Calculated properties

Formula, Space group, Case, Method, Remark, Result, experimental value
Pb3CdS4, I4/mmm, -, r2SCAN, -, density of states within about 0.4 eV of the Fermi level 0.029 states/eV per atom; energy relative to the P4/mmm order 6.773 meV/atom, -
phosphorus pentaiodide (PI5), P4/nmm, -, r2SCAN+D4, doubtful, density of states within about 0.4 eV of the Fermi level 0.661 states/eV per atom, -
HfZrSn2Se8, P-1, -, r2SCAN, "doubtful: the average over energy may be far from the value at the Fermi level itself, and can even change the other way", density of states within about 0.4 eV of the Fermi level 0.236 states/eV per atom, -
Zr2NiSi3, P6_3/mmc, -, revTPSS, -, density of states within about 0.4 eV of the Fermi level 0.412 states/eV per atom, -
AuAgGe4P4, P2/c, -, PBEsol, -, density of states within about 0.4 eV of the Fermi level 0.304 states/eV per atom, -
BaNb5O8, P4/m, +1.5% biaxial strain in the (001) plane, mBEEF, -, density of states within about 0.4 eV of the Fermi level 0.170 states/eV per atom, -
L12 PtNi3, -, spin-restricted, HSEsol, -, density of states within about 0.4 eV of the Fermi level 0.974 states/eV per atom, -
MoCd12, Im-3, -, OFR2, -, density of states within about 0.4 eV of the Fermi level 0.444 states/eV per atom, -
CrAsSiO, Pmmn, spins 90° spiral, LDA, -, density of states within about 0.4 eV of the Fermi level 0.335 states/eV per atom; largest spin moment on one atom 2.801 μB; energy relative to the parallel start -53.72 meV per Cr atom, -
YLuCu2Si2, P-6m2, -, PBEsol, -, density of states within about 0.4 eV of the Fermi level 0.405 states/eV per atom, -
La4Al3, R-3, -, HSE06, -, density of states within about 0.4 eV of the Fermi level 0.773 states/eV per atom, -
Ti6C3S2, C2/m, "(100)-plane biaxial strain: +2%, cell clamped out of plane", PBEsol, -, "density of states within about 0.4 eV of the Fermi level 0.526 states/eV per atom; energy relative to the unstrained cell 11.16 meV/atom; mean in-plane stress, positive in tension 6.688 GPa", -
RuCoNi2Si8, R-3m, external pressure of 9 GPa, r2SCAN+rVV10+SOC, -, density of states within about 0.4 eV of the Fermi level 0.228 states/eV per atom, -
Sr6TaO8, Fm-3m, -, PBEsol, -, density of states within about 0.4 eV of the Fermi level 0.310 states/eV per atom, -
Cu3AgPb2Te6, P1, "uniaxial [001] strain of +3%, laterally clamped", HSE06, -, "density of states within about 0.4 eV of the Fermi level 0.214 states/eV per atom; energy relative to the unstrained cell 5.910 meV/atom; uniaxial stress, positive in tension 1.977 GPa", -
Ba8Cd3Cu3Zn2, P1, -, LDA, -, density of states within about 0.4 eV of the Fermi level 0.793 states/eV per atom, -
BaMn2Ge2, I4/mmm, spin-restricted, r2SCAN, -, density of states within about 0.4 eV of the Fermi level 1.421 states/eV per atom, -
GeSSe, Pm, -, LDA, -, density of states within about 0.4 eV of the Fermi level 0.248 states/eV per atom, -
CuCr2Te4, Fd-3m, magnetic configuration: parallel, PBEsol, -, density of states within about 0.4 eV of the Fermi level 0.294 states/eV per atom; spin polarisation near the Fermi level 42.33 %; largest spin moment on one atom 2.843 μB, "CuCr2Te4 (spinel, Fd-3m): ordered moment = 1.982 μB (for Cr, 298 K, B site)"
MgLaPtIn3, Pmma, "-4.5% biaxial strain in the (001) plane, other dimensions held", r2SCAN, -, "density of states within about 0.4 eV of the Fermi level 0.308 states/eV per atom; energy relative to the unstrained cell 64.56 meV/atom; mean in-plane stress, positive in tension -11.06 GPa", -
Ta3ReS6Se2, Imm2, -3% equibiaxial strain in (010), r2SCAN, -, density of states within about 0.4 eV of the Fermi level 0.333 states/eV per atom, -
Zr3Co4Ge4, Immm, -, PBEsol, -, density of states within about 0.4 eV of the Fermi level 0.734 states/eV per atom, -
ScCu4As2, P4_2/mnm, -, PBEsol, -, density of states within about 0.4 eV of the Fermi level 0.315 states/eV per atom, -
CaPtSn, P213, on the lattice of SrPtSn, PBEsol, -, density of states within about 0.4 eV of the Fermi level 0.516 states/eV per atom, -
Mn2Cd5Ga, Pbam, lattice fixed to that of Mn2Zn5Ga, r2SCAN, -, density of states within about 0.4 eV of the Fermi level 0.368 states/eV per atom; spin polarisation near the Fermi level -33.30 %; shear modulus (Hill average) 85.30 GPa; Young's modulus (Hill average) 231.4 GPa; largest spin moment on one atom 3.217 μB; Poisson's ratio (Hill average) 0.357, -
Cr2TiNbN4, Cm, -, vdW-DF-cx, -, density of states within about 0.4 eV of the Fermi level 0.414 states/eV per atom, -
Sn3Bi2Se3Te3, C2/m, -, LAK, -, density of states within about 0.4 eV of the Fermi level 0.272 states/eV per atom, -
Ga7P2N4Sb, R3m, -, PBEsol, -, density of states within about 0.4 eV of the Fermi level 0.138 states/eV per atom, -
In8AlGaP6Bi4, C2, lattice fixed to that of In8AlGaP6Sb4, r2SCAN, -, density of states within about 0.4 eV of the Fermi level 0.059 states/eV per atom, -
NiAgCu6, Pmm2, -, HSE06, -, density of states within about 0.4 eV of the Fermi level 0.294 states/eV per atom, -
Ti3TaCo4Al4, Pmm2, +1% equibiaxial strain in (001), r2SCAN, -, "density of states within about 0.4 eV of the Fermi level 0.946 states/eV per atom; energy relative to the unstrained cell 1.794 meV/atom; mean in-plane stress, positive in tension 1.922 GPa", -
HfZr2VN4, Cm, +1.5% uniaxial strain parallel to [100], HSE06, -, density of states within about 0.4 eV of the Fermi level 0.187 states/eV per atom; largest spin moment on one atom 1.909 μB, -